First-principles data

Task: estimate the r2SCAN+rVV10 result for C7H8O2S in P-1.
Answer: E_form -0.21 eV per atom